Computed values

compound, symmetry, system, expt., theory, result
cubic Ge1 Hf2 N4, "Fd3̄m, No. 227", -, -, r2SCAN meta-GGA, D_calc 9.48 g/cc; energy relative to competing phases 123 meV/atom; cohesive energy per atom 6.29 eV per atom; density of states at the Fermi energy 0.08 per eV per atom
Nb2V4O9, P1, -, -, HSE06 hybrid DFT, calculated direct gap Eg^dir 1.07 eV
CuSnO3, P-1, -, -, r2SCAN+rVV10, enthalpy of formation -1.37 eV per atom
sillimanite (Al₂SiO₅), "Pnma, No. 62", -, "bulk modulus = 171 GPa (sillimanite, with K' = 4)", r2SCAN meta-GGA, B0 174 GPa
monoclinic Ge2 S5 Tl2, "C2/c, No. 15", -, Ge2 S5 Tl2 (phase not stated): band gap = 2.6 eV, DD-r2SCANH with spin-orbit coupling, calculated Eg 3.32 eV
tetragonal Cl3 Pb1 Rb1, "I4mm, No. 107", -, -, an optimally tuned hybrid with spin-orbit coupling, calculated Eg 4.41 eV
orthorhombic B3 Co1 Nb1 W2(170), "Cmcm, No. 63", -, -, r2SCAN meta-GGA, work function 4.36 eV
defect chalcopyrite ZnGa2Se4, I-4, "gap: G0W0, wavelength: 589, thickness: 500", -, r2SCAN+rVV10, calculated Kane energy parameter of the lowest vertical band-to-band transition 7.82 eV
triclinic O4 Os1 Y1, "P1̄, No. 2", -, -, HSE06 hybrid DFT, maximum local magnetic moment 1.27 μ_B; saturation magnetisation μ_0M_s 0.00 T; energy of the lowest non-ferromagnetic order relative to the ferromagnetic state -194 meV per magnetic atom
MnGeBO5, Cmme, -, -, r2SCAN+U, D_calc 4.74 g/cc; energy relative to competing phases 131 meV/atom
orthorhombic O1 V1, "Pbcm, No. 57", transition: Néel, -, HSE06 fit to orders, mean-field Néel temperature T_N from HSE06 energy mapping 1709 K; Curie-Weiss temperature from HSE06 energy mapping -2679 K; magnon bandwidth W from a fit to HSE06 energies of magnetic configurations 341 meV; spin-wave speed c from a spin model fitted to HSE06 energies of magnetic orderings 60.6 km/s
Bi2Mn2O3Se2, I4/mmm, -, -, HSE06 hybrid DFT, calculated direct gap Eg^dir 1.78 eV